First-principles data

HfO2 (space group Pca21), W on Hf's site, charge -2, spin 1, about C1 symmetry, nucleus: Hf with 8 O at 2.03 to 2.76 Å, 3.7 Å from the atom with the most spin by PBEsol on HSE06 geometries (remark: hardly checked against measurements for such a metal; this charge is never the stable one; the electron may be partly the host's own; the isotropic part lacks core polarization) => isotropic component of the ¹⁷⁷Hf hyperfine tensor 9.04 MHz, ¹⁷⁷Hf dipolar HFC A_dip (A∥ = A_iso + 2A_dip) 0.29 MHz